DFT results

## Ti2Ag (I4/mmm), at 1.5 GPa
PET-OMat-S (machine-learned potential) results
remark: without LO-TO splitting
highest optical phonon frequency at Γ: 286 cm⁻¹

## cubic TaHfPb<sub>2</sub>O<sub>6</sub> (Fm-3m)
MACE-MPA-0 (machine-learned potential) results
remark: without LO-TO splitting
highest optical phonon frequency at Γ: 682 cm⁻¹

## InGaSeTe (R3m), +1.2% biaxial strain in the (0001) plane
PBE+D3(BJ) results
remark: without LO-TO splitting
highest optical phonon frequency at Γ: 246 cm⁻¹

## Al2PAs (R3m)
SevenNet-l3i5 (machine-learned potential) results
remark: without LO-TO splitting
highest optical phonon frequency at Γ: 401 cm⁻¹

## GeSi2 (P3m1)
GFN1-xTB (tight binding) results
remark: without LO-TO splitting
highest optical phonon frequency at Γ: 438 cm⁻¹

## zinc-blende BiGa
PBE+SOC results
remark: without LO-TO splitting
highest optical phonon frequency at Γ: 171 cm⁻¹

## tetragonal CdKSb (P4/nmm), +1.5% axial strain along [110] at fixed cross-section
GGA-PBEsol results
remark: without LO-TO splitting
highest optical phonon frequency at Γ: 141 cm⁻¹

## orthorhombic SnSi<sub>3</sub>Ge<sub>4</sub> (Pmm2), +1% (001) biaxial strain
PET-OMat-S (machine-learned potential) results
remark: without LO-TO splitting
highest optical phonon frequency at Γ: 383 cm⁻¹

## hexagonal Zn<sub>2</sub>MgTe<sub>3</sub> (P6<sub>3</sub>mc)
MACE-MPA-0 (machine-learned potential) results
remark: without LO-TO splitting
highest optical phonon frequency at Γ: 259 cm⁻¹

## TiSiO4 (I-4)
GGA-PBEsol results
remark: without LO-TO splitting
highest optical phonon frequency at Γ: 1071 cm⁻¹

## Hf4Nb3 (Imm2)
PET-OMat-S (machine-learned potential) results
remark: without LO-TO splitting
highest optical phonon frequency at Γ: 173 cm⁻¹

## hexagonal SnO<sub>2</sub> (P6<sub>2</sub>22)
GGA-PBE results
remark: without LO-TO splitting
highest optical phonon frequency at Γ: 853 cm⁻¹
observed: SnO2 (rutile, P42/mnm): highest zone-centre phonon 777 cm⁻¹ (single crystal, B2g mode)

## trigonal Hg<sub>5</sub>MgS<sub>6</sub> (P3m1)
PET-OMat-S (machine-learned potential) results
remark: without LO-TO splitting
highest optical phonon frequency at Γ: 333 cm⁻¹

## Gd2SeO (R-3m)
SevenNet-l3i5 (machine-learned potential) results
remark: without LO-TO splitting
highest optical phonon frequency at Γ: 232 cm⁻¹

## tetragonal Ni<sub>3</sub>Co<sub>2</sub>Ru<sub>3</sub> (P-4m2)
PET-OMat-S (machine-learned potential) results
remark: without LO-TO splitting
highest optical phonon frequency at Γ: 242 cm⁻¹

## L12 Al<sub>3</sub>Sc (Pm-3m), +1.5% (001) biaxial strain
GGA-PBE results
remark: without LO-TO splitting
highest optical phonon frequency at Γ: 323 cm⁻¹

## rhombohedral SnMgO<sub>3</sub> (R-3), keeping the MgTiO<sub>3</sub> lattice
MACE-MPA-0 (machine-learned potential) results
remark: without LO-TO splitting
highest optical phonon frequency at Γ: 693 cm⁻¹

## Sb2Se2Te (R-3m), +3% biaxial strain in the (0001) plane
PBE+D3(BJ) results
remark: without LO-TO splitting
highest optical phonon frequency at Γ: 180 cm⁻¹

## tetragonal TiHfO<sub>4</sub> (I-4m2), -2.4% (001) biaxial strain
GGA-PBEsol results
remark: without LO-TO splitting
highest optical phonon frequency at Γ: 732 cm⁻¹

## InTe, sheet
MACE-MPA-0 (machine-learned potential) results
remark: without LO-TO splitting
highest optical phonon frequency at Γ: 191 cm⁻¹

## PtNiSi4 (R-3m)
MACE-MPA-0 (machine-learned potential) results
remark: without LO-TO splitting
highest optical phonon frequency at Γ: 320 cm⁻¹

## WMoN2 (P-3m1)
PET-OMat-S (machine-learned potential) results
remark: without LO-TO splitting
highest optical phonon frequency at Γ: 567 cm⁻¹

## tetragonal AgTh<sub>2</sub> (I4/mcm)
SevenNet-l3i5 (machine-learned potential) results
remark: without LO-TO splitting
highest optical phonon frequency at Γ: 158 cm⁻¹

## trigonal PtSnS<sub>3</sub>Se (P3m1), -0.8% (0001) biaxial strain
PBE+D3(BJ) results
remark: without LO-TO splitting
highest optical phonon frequency at Γ: 334 cm⁻¹